When rutile-type iron(II) fluoride is calculated with BEEF-vdW, with its ensemble's spread, the ΔH_f is -2.12 eV per atom. Experimentally, it has a formation enthalpy of -711.3 kJ/mol (298 K).
When C54 titanium disilicide (space group #70) is calculated with optB86b-vdW, the elastic modulus C33 is 400 GPa, the elastic modulus C44 is 72.0 GPa and the elastic modulus C66 is 115 GPa.
When wurtzite-derived Zn2PN3 is calculated with rev-vdW-DF2, the calculated E_g (direct) is 3.31 eV.
When face-centered cubic silver is calculated with HSE06+D3, the cell parameter a is 4.040 angstrom. Experimentally, it has a = 4.086 Å (fcc, 298 K).